First-principles data

* hafnon (HfO4Si), substitutional tin impurity at the hafnium site, charge -1, spin 1/2, about D2d symmetry, nucleus: Si with 4 O at 1.61 to 1.63 Å, 3.02 Å from the atom with the most spin, mean of 2 alike: HSE06 (remark: this charge is never the stable one) site spin magnetisation (Voronoi-cell integration) 0.003 electrons, d-projected spin magnetization within the atom's PAW sphere 0.002 electrons
* polar orthorhombic HfO2 in Pca21, no. 29, substitutional scandium impurity at the hafnium site, charge 0, spin 1/2, about C1 symmetry, nucleus: Sc with 7 O at 2.11 to 2.31 Å, part of the defect, 2.16 Å from the atom with the most spin: PBEsol on HSE06 geometries (remark: a lower, rearranged state exists; the electron may be partly the host's own) site spin magnetisation (Voronoi-cell integration) -0.010 electrons
* hexagonal La2O3, substitutional chromium impurity at the lanthanum site, charge -1, spin 2, about C1 symmetry, nucleus: La with 7 O at 2.34 to 2.96 Å, 3.98 Å from the atom with the most spin: HSE06 site spin magnetisation (Voronoi-cell integration) 0.003 electrons, d-projected spin magnetization within the atom's PAW sphere 0.002 electrons, N_f↑ − N_f↓ in the atom's PAW sphere 0.001 electrons
* 4H-CSi in P63mc, no. 186, aluminum–fluorine complex (Al_Si–F_C), 4H polytype, charge +1, spin 1/2, on the hexagonal site of Si and the quasi-cubic site of C, about Cs symmetry, nucleus: F with 1 Si at 1.77 Å and 1 Al at 1.95 Å, part of the defect, 2.48 Å from the atom with the most spin: HSE06 (remark: this charge is never the stable one) site spin magnetisation (Voronoi-cell integration) 0.123 electrons, atomic s spin population ρ_s (PAW sphere) 0.016 electrons, local p-channel spin population (PAW-sphere projection) 0.022 electrons
* zinc-blende AsGa in F-43m, no. 216, arsenic–vacancy complex (As_Ga–V_Ga), charge -2, spin 1/2, about Cs symmetry, nucleus: As with 3 Ga at 2.43 to 2.44 Å, 7.84 Å from the atom with the most spin: DD-PBE0 on HSE06 geometries site spin magnetisation (Voronoi-cell integration) 0.019 electrons
* β-Ga2O3, substitutional strontium impurity at the gallium site, charge +2, spin 3/2, on the Ga site with 6 O at a mean 2.00 Å, about Cs symmetry, nucleus: Ga with 4 O at 1.81 to 1.87 Å, 3.89 Å from the atom with the most spin, mean of 2 alike: DD-PBE0 on HSE06 geometries (remark: a lower, rearranged state exists; a state with opposed spins is lower; the ground state is unsure) site spin magnetisation (Voronoi-cell integration) -0.003 electrons
* B4 OZn, silver–vacancy complex (Ag_Zn–V_Zn), charge 0, spin 1/2, about Cs symmetry, nucleus: Zn with 4 O at 1.96 to 1.98 Å, 4.39 Å from the atom with the most spin, mean of 2 alike: DD-PBE0 on HSE06 geometries site spin magnetisation (Voronoi-cell integration) 0.001 electrons
* Si-I, selenium–nickel complex (Se_Si–Ni_i), charge +1, spin 1/2, about Cs symmetry, nucleus: Si with 4 Si at 2.35 to 2.36 Å, 5.8 Å from the atom with the most spin, mean of 2 alike: HSE06 (remark: probably depends on the cell's size) site spin magnetisation (Voronoi-cell integration) 0.007 electrons, atomic s spin population ρ_s (PAW sphere) 0.002 electrons, local p-channel spin population (PAW-sphere projection) 0.001 electrons